DFT results

When EuSc4O6 (Cmcm, orthorhombic) is calculated with r²SCAN, the volume is 11.9 Å³ per atom.

We ran RPBE on the Zr3NbN4 (100) surface (Cmmm, orthorhombic) and found that its adsorption energy of CO by RPBE is -1.07 eV.

We ran HSE06 with spin-orbit coupling where it matters, over all directions on Mg3Be8Al6Si2N16 (P-3m1, trigonal) and found that its mean electron effective mass is 0.64 electron masses.

When Ir10Cu4Au16Be10Al5 (I4/m, tetragonal) is calculated with r²SCAN, the net magnetic moment is 0.00 μB per atom.

When LiPt5Cu3 (P-3m1, trigonal) is calculated with PBEsol, the density is 15.95 g/cm³, the energy above competing phases is 32 meV/atom and the states at Fermi level is 0.57 per eV per atom.

We ran r2SCAN+rVV10 on Cr2Ge3O12 (P21/c, monoclinic) and found that its bulk modulus is 108 GPa.

We ran HSE06 on Sr6Si2O9Te (Fm-3m, cubic) and found that its net magnetic moment is 0.00 μB per atom.

When YNb3O6 (P6322) is calculated with r²SCAN, the volume is 12.8 Å³ per atom.